## amorphous InGaZnO4, In atom (bonded to 6 O; 3.10 Å from the defect) at an O vacancy (charge +2; the missing O was bonded to 2 Ga and 1 Zn; nearest metals Zn at 2.1 Å, Ga at 2.4 Å, Zn at 2.9 Å, Ga at 2.9 Å and In at 3.1 Å)
r2SCAN meta-GGA results
remark: not checked against measurements; a learned potential made the glass; without the cell's charged background, about 0.2 eV higher per unit of positive charge; with the core hole its sign may differ
initial-state In 1s binding energy relative to the average for indium in the defect-free film: -0.06 eV
initial-state In 1s core-level shift (CLS) from the same atom's binding energy in the pristine structure: 0.02 eV

## all-amorphous ZrO2-on-Al2O3 stack, Zr atom (bonded to 6 O at 2.02 to 2.24 Å; 2.1 Å from the defect's centre; 0.8 Å into the amorphous ZrO2 from the interface) at an O vacancy (charge +2; 1.9 Å into the amorphous ZrO2 from the interface) in a stack
r2SCAN ΔSCF on HSE06 geometries results
remark: atoms' shifts narrowly missed their lab check; one small model of the interface; includes a wider rearrangement of the stack; atoms move off their sites; the defect has rebonded away from its first site
change in the same atom's Zr 3d binding energy on introducing the defect: 0.61 eV

## initially bare Si0.5Ge0.5(100), with buckled dimers (p(2×2)), after adsorbing 6.5 HF per nm², 1.23 nm² cell
r2SCAN+rVV10 results
remark: a rebuilt layer, which a real surface needn't reach; one random arrangement of the alloy
mean net atomic charge (Bader) after modification, surface Ge with 1 added H neighbours: 0.31 e
mean length of the intact back bonds to Ge, Si after the modification (surface Ge bonded to 1 H of the added atoms): 2.438 Å

## h-BN (space group P63/mmc), O on N's site next to Si on B's site, at the measured lattice, charge +1, spin 1/2, about Cs symmetry, nucleus: N with 3 B at 1.45 to 1.46 Å, 2.91 Å from the atom with the most spin
HSE06 hybrid DFT results
PAW-sphere p spin population of the atom: 0.062 electrons

## wurtzite ZnO (space group P63mc), vacancy-sulfur pair (V_O–S_O), charge +1, spin 1/2, about Cs symmetry, nucleus: Zn with 3 O at 1.91 to 1.94 Å, 3.51 Å from the atom with the most spin
DD-PBE0 on HSE06 geometries results
remark: this charge is never the stable one; the isotropic part lacks core polarization
⁶⁷Zn isotropic hyperfine interaction A_iso: 13.8 MHz
axial hyperfine parameter b(⁶⁷Zn) (where A∥ = a + 2b): 2.43 MHz

## monoclinic ZrO2, nickel at the zirconium position (Ni_Zr), net spin 2 μB at charge -2 and 1 μB at charge -3
r2SCAN meta-GGA results
remark: the carrier changes its orbital on the way; one vibration describes it poorly; one charge would lose its carrier to a band; the host also self-traps holes; from an extrapolated curve; such barriers missed their lab check, and real ones can be far lower
Eb (Marcus), hole capture, q = -3: 1.43 eV

## CuAu-I ordered InGaAs2, zinc-silicon pair (Zn_Ga–Si_In), In and Ga in alternate (001) planes (the real alloy is mostly random), charge 0, C1 symmetry, local vibrational mode: the highest of 3
r2SCAN meta-GGA results
harmonic vibrational frequency: 365 cm-1
harmonic vibrational frequency (64-site supercell, single k-point): 371 cm-1
harmonic LVM frequency ω with ³⁰Si instead of ²⁸Si as the defect Si atom: 355 cm-1

## polar orthorhombic HfO2 (space group 29) with cation-site Sc at 6.25% and compensating O vacancies on 1.56% of the O sublattice, clamped to the polar phase's (111) plane at +3% biaxial strain, in its own lowest orientation, one quasi-random Hf30Sc2O63 cell
DFT (PBEsol) results
remark: not checked against measurements
energy above the polar Pca2_1 film: 0.0 meV per formula unit

## Hf0.5Zr0.5O2 in the tetragonal P42/nmc phase with 6.25% strontium and 6.25% tungsten substitution on the cation sublattice, stress-free, one quasi-random Hf14Zr14Sr2W2O64 cell
r2SCAN+rVV10 results
remark: the tetragonal cell is distorted, and is tetragonal only on average
average Bader charge of Sr: 1.60 e
average Bader charge of Hf: 2.73 e
average Bader charge of Zr: 2.69 e
average Bader charge of W: 3.13 e
average Bader charge of O: -1.34 e

## five-coordinate site of α-AlF3(01-12), reaction Al(N2H4)* + N2H4(g) → Al(N2H4)2* at a top Al atom (originally bonded to 5 F), 1.92 nm² cell
r2SCAN+rVV10 results
remark: not checked against measurements; a state may be metastable
ligand uptake energy (negative = exothermic): -0.95 eV

## β-Si3N4(0001) surface with 6.0 NH2 and 6.0 NH groups per nm², O atom (in a molecule with no bond to the surface; bonded to H and C; accepting an H bond from N, donating an H bond to N) of intact adsorbed BuOH, coverage 0.67 per nm²
PBEsol ΔSCF on r2SCAN+rVV10 geometries results
remark: its lab check passed, but had no case like this
O 1s binding energy (referenced to the vacuum level of the adsorbate-free surface, calibrated to one measured line): 536.15 eV

## hexagonal La2O3, yttrium-nitrogen pair (Y_La–N_O), charge -1, on the O site with 6 La at 2.73 Å, atom: O with 1 Y at 2.35 Å and 3 La at 2.35 Å, 2.3 Å from the defect
r2SCAN ΔSCF results
remark: such values missed their lab check
oxygen 1s core-electron binding energy minus its value at the same site in the defect-free lattice: -0.11 eV
O 1s XPS chemical shift vs. the mean of all oxygen sites in the defect-free crystal: 0.02 eV
O 1s BE shift due to initial-state effects, relative to the same lattice site in the pristine bulk: -0.17 eV
ΔEB(O 1s) due to final-state effects (vs. the same site in the pristine host): 0.06 eV

## a-InGaZnO (In:Ga:Zn = 2:3:1), H atom (neighbours In at 1.97 Å (which has 3 O), In at 2.07 Å (5 O); nearest O at 2.40 and 2.69 Å) at an O vacancy with one H 2.3 Å away (charge 0; as H on metal; the missing O was bonded to 2 In and 1 Ga; the metals nearest to the vacant site are Ga at 1.7 Å, In at 1.8 Å, In at 2.5 Å, Ga at 2.9 Å and Zn at 3.1 Å)
HSE06 on r2SCAN geometries results
remark: not checked against measurements; a learned potential made the glass; this form is never the stable one in HSE06
¹H Fermi contact hyperfine coupling: 343 MHz
principal hyperfine parameter Aii of ¹H (smallest in magnitude): 338 MHz
¹H A-tensor principal value (middle by absolute value): 340 MHz
largest-magnitude eigenvalue of the ¹H hyperfine matrix: 351 MHz

## amorphous In-Ga-Zn oxide (In:Ga:Zn = 3:2:1), In atom (with a share of the trapped electrons; neighbours O at 2.11, 2.18, 2.21 and 2.37 Å; nearest metal In at 2.88 Å; 5.15 Å from the defect) at interstitial H (charge -1; as a hydroxyl; nearest metals Zn at 2.4 Å, Zn at 2.6 Å, Ga at 2.7 Å, In at 2.7 Å and In at 3.0 Å)
r2SCAN meta-GGA results
remark: not checked against measurements; a learned potential made the glass; metals trap two of the electrons, and in HSE06 such forms are almost never as stable as charge +1; includes a lasting rearrangement of the glass; without the cell's charged background, about 0.2 eV higher per unit of positive charge; with the core hole its sign may differ
initial-state In 1s binding energy relative to the average for indium in the defect-free film: 0.43 eV
initial-state In 1s core-level shift (CLS) from the same atom's binding energy in the pristine structure: 0.14 eV

## PbF2 (bulk) (space group Fm-3m), etch reaction PbF2(s) + 2 Hacac(g) → Pb(acac)2(g) + 2 HF(g)
rev-vdW-DF2//r2SCAN+rVV10 results
remark: only r2SCAN+rVV10 has a lab check's verdict
overall reaction energy per atom removed: 2.11 eV

## 4H-SiC(000-1), with one H on each top C atom, O atom (in HO2; bonded to O, and to C of the surface) of reacted O2 (turned into HO2 (with H from the slab, on C)), coverage 1.02 per nm²
PBEsol ΔSCF on r2SCAN+rVV10 geometries results
remark: not checked against measurements; other products may be lower; less sure, as electrons probably drifted into a level that the hole pulls down
O 1s binding energy shift relative to O bonded to 2 H in gas-phase H2O: -3.28 eV

## substitutional Ga on the Si site near the interface of Si3N4 on the polar faces of GaN, 4.0 Å into the amorphous Si3N4 from interface 1, the Ga face, (0001), of GaN against Si3N4, at a site bonded to 4 N
HSE06 hybrid DFT results
remark: one site in one model; its rebonding leaves an atom further out short of a bond; involves a charge at which the stack's own anions bond to each other; this method missed its lab check
(+1/-1) charge transition level above the VBM of GaN: 1.03 eV
(+1/-1) charge transition level below the CBM of GaN: 2.18 eV
thermodynamic charge-state transition energy (+1/-1) measured from the valence band top of amorphous Si3N4: 0.61 eV
energy from the +1/-1 transition level up to the amorphous Si3N4 CBM: 3.83 eV

## amorphous In-Ga-Zn oxide (In:Ga:Zn = 1:3:6), Ga atom (bonded to 4 O; 2.76 Å from the defect) at interstitial H (charge +1; as a hydroxyl; nearest metals Zn at 2.4 Å, Zn at 2.4 Å, Zn at 2.6 Å, Ga at 2.8 Å and Zn at 2.8 Å)
r2SCAN meta-GGA results
remark: such values missed their lab check; a learned potential made the glass; includes a lasting rearrangement of the glass
⁷¹Ga quadrupole coupling constant (C_Q): -8.1 MHz
quadrupolar asymmetry parameter ηQ: 0.76

## amorphous SiO2 with 4.1 F per nm², surface F atom (bonded to Si, and to Al of the adsorbate; 0.5 Å below the adsorbate-free surface's top heavy atom) beside intact adsorbed AlMe2Cl, coverage 0.69 per nm²
PBEsol ΔSCF on r2SCAN+rVV10 geometries results
remark: its lab check passed, but had no case like this; one small patch, and a learned potential made the glass; the surface is metastable, as it has a lower form; at best metastable, as a reacted form is lower
F 1s binding energy (referenced to the vacuum level of the adsorbate-free surface, calibrated to one measured line): 694.22 eV

## C (space group Fd-3m), As on C's site next to N on C's site, charge +1, spin 1/2, about Cs symmetry, nucleus: C with 4 C at 1.48 to 1.55 Å, 1.48 Å from the atom with the most spin, mean of 2 alike
HSE06 hybrid DFT results
smallest-magnitude principal value of the ¹³C hyperfine tensor: -24.8 MHz
¹³C hyperfine principal value A2 (intermediate in magnitude): -27.6 MHz
¹³C hyperfine principal value Azz (largest in magnitude): -28.8 MHz
core-polarization contribution to the ¹³C isotropic hyperfine coupling constant: 3.11 MHz

## amorphous In-Ga-Zn oxide (In:Ga:Zn = 4:1:1), hydroxyl's O at interstitial H (charge +1)
r2SCAN ΔSCF results
remark: a learned potential made the glass; without the cell's charged background, about 0.2 eV higher per unit of positive charge; some sites aren't minima in HSE06; some sites include a lasting rearrangement of the glass
mean shift in O 1s core-electron binding energy (ΔCEBE) across the 11 sites whose first coordination shell is 3 In, measured from the O average in the defect-free film: 1.65 eV

## gaseous IrOI, name: iodooxoiridium
binary-encounter-Bethe (BEB) theory on Hartree-Fock orbitals with an ωB97M-V threshold results
remark: not checked against measurements; its ionization threshold is unsure; a ground state's spin is unsure; spin-contaminated
total ionisation cross section σ_ion for 10 eV electrons: 0.0407 Å²

## a-InGaZnO (In:Ga:Zn = 10:1:1), O atom (bonded to 4 In; 3.92 Å from the defect) at interstitial H (charge -1; as H on metal; nearest metals In at 1.9 Å, In at 2.0 Å, Zn at 2.5 Å, In at 3.0 Å and In at 3.6 Å)
r2SCAN meta-GGA results
remark: such values missed their lab check; a learned potential made the glass; usually not the lowest form at this charge
¹⁷O quadrupole coupling constant (C_Q): 2.76 MHz
quadrupolar asymmetry parameter ηQ: 0.77

## tetragonal BaTiO3, niobium at the barium position (Nb_Ba), with the pure elements as reservoirs
HSE06 hybrid DFT results
remark: the perfect host is probably unstable at 0 K; a hybrid suits this metal reservoir poorly; not checked against measurements
midgap formation energy: 0.31 eV
q minimizing the formation energy E_f(q) at EF = Eg/2 above the VBM: 3 e
E_form at the VBM (q = +3): -4.71 eV
E_form at the VBM (q = +2): -2.29 eV
E_form at the VBM (q = +1): 1.00 eV